Calculated properties

| Crystal | Space group | System | Functional | Remark | Substitution energy [eV] |
|---|---|---|---|---|---|
| AlBSb₂ | R3m | germanium atom occupying a boron lattice site (Ge_B), 1-in-7 replacement | revTPSS | doubtful: it includes the strain energy of another functional's geometry | -0.98 |